{"compound": "bare Si(001)-2×1", "system": "band of the Si-H stretch of SiH2 bonded to two Si (2 modes per cell) at the reacting site after the step Si2H6(g) → Si2H5* + H* (at the two atoms of one dimer (bare Si and bare Si)), cell covering 2.4 square nanometres", "method": "r2SCAN+rVV10", "remark": "the product may have lower forms", "harmonic wavenumber (intensity-weighted mean) [cm-1]": 2182, "anharmonic wavenumber (Morse estimate) [cm-1]": 2103, "harmonic wavenumber with D in place of H [cm-1]": 1567}
{"compound": "a-SiO2 (4.1 OH/nm²)", "system": "band of the umbrella of CH3 bonded to C (one mode per cell) at the reacting site after the step O-H* + Si(nPr)(OMe)3 → O-Si(nPr)(OMe)2* + MeOH, cell covering 1.5 square nanometres", "method": "rev-vdW-DF2", "remark": "such values missed their lab check in r2SCAN+rVV10; one small patch, and a learned potential made the glass; the product may have lower forms", "harmonic wavenumber [cm-1]": 1362}